Calculated properties

Q: What does HSE06 on r2SCAN geometries give for InGaZnO4 (R3m) with Mg on 25% of the Zn sites (3.1×10²¹ cm⁻³) (crystal with Ga and Zn in separate layers, periodic array of neutral dopants, at the undoped r2SCAN lattice, no spin-orbit coupling) (remark: not checked against measurements)?
A: The band velocity relative to the undoped band's (corrected for the array's band folding, conduction band, at the level that one electron per dopant would reach) is 1, the spectral weight kept by the unfolded band (conduction band, at the level that one electron per dopant would reach) is 99 %, the share of the band on Mg (conduction band, at the level that one electron per dopant would reach) is 0.5 % and the share of the band on the replaced atom before doping (conduction band, at the level that one electron per dopant would reach) is 2.0 %.

Q: What does scalar-relativistic r2SCAN give for a single gas-phase pair of neutral Li and Nb atoms (lowest electronic state found, relative to the separate atoms) (remark: not checked against measurements)?
A: The interaction energy (1.4 Å apart) is 5.954 eV, the interaction energy (1.5 Å apart) is 3.919 eV, the interaction energy (1.6 Å apart) is 2.463 eV, the interaction energy (1.8 Å apart) is 0.699 eV, the interaction energy (2 Å apart) is -0.210 eV and the interaction energy (2.2 Å apart) is -0.660 eV.

Q: What does LAK + Landauer transport give for the asymmetric 35.4° grain boundary (1 -4 1)/(-11 -4 5) (Σ27) in fcc Au (remark: the same calculation in r2SCAN missed its lab check; a form of nearly equal energy has another resistance)?
A: The specific resistance is 0.205 fΩ m², the mean electron reflection probability (incident from the (1 -4 1) grain) is 15.6 %, the mean electron reflection probability (incident from the (-11 -4 5) grain) is 14.8 % and the Landauer conductance per area is 0.7447 ×10¹⁵ S/m².

Task: estimate the CCSD(T)//ωB97X-D3(BJ) result for the Ir(OH)⁻ + O dissociation channel of electron attachment to an isolated IrO(OH) molecule (remark: not checked against measurements; some of this molecule's thresholds have a large triples correction; a ground state's spin is unsure).
Answer: thermochemical threshold energy at 0 K 4.68 eV

Task: estimate the r2SCAN+rVV10 result for an Ir(111) substrate with a pseudomorphic Au coating.
Answer: biaxial misfit strain (positive if stretched) (against its own fcc (111)) -6.5 %

Q: What does r2SCAN+rVV10 give for pyridine adsorbed on hydroxylated monoclinic HfO2(-111), with 2.3 terminal OH, 2.3 bridging OH and 2.3 H2O per nm² (coverage 0.76 per nm², intact)?
A: The shortest bond from adsorbate N to surface Hf is 2.48 Å.

Task: estimate the HSE06 result for Pb at the Ga position in β-Ga2O3 (C2/m, No. 12) (in its lowest form at each charge) (remark: not checked against measurements).
Answer: transition level above the valence band top at a hydrostatic volume change of -1.5% (+1/-1) 3.445 eV, transition level above the valence band top at a hydrostatic volume change of +1.5% (+1/-1) 3.288 eV, transition level above the valence band top at -2% biaxial strain in the (001) plane (+1/-1) 3.536 eV, transition level above the valence band top at +2% biaxial strain in the (001) plane (+1/-1) 3.083 eV, transition level above the valence band top at -1% strain under uniaxial stress along [100] (+1/-1) 3.388 eV and transition level above the valence band top at +1% strain under uniaxial stress along [100] (+1/-1) 3.343 eV

Q: What does r²SCAN give for a regular O atom near the interface of amorphous Al2O3 on ZnO(11-20) (0.5 Å into the amorphous Al2O3 from interface 1, total charge +1, reaction: O-H → H on another O, sought towards the channel's middle) (remark: one path at one site in one model; only H's modes are counted; not checked against measurements)?
A: The zero-point correction to the forward barrier (with hydrogen) is -0.152 eV, the zero-point correction to the forward barrier (with deuterium) is -0.108 eV, the zero-point correction to the reverse barrier (with hydrogen) is -0.136 eV, the zero-point correction to the reverse barrier (with deuterium) is -0.096 eV, the zero-point correction to the reaction energy (with hydrogen) is -0.016 eV and the zero-point correction to the reaction energy (with deuterium) is -0.011 eV.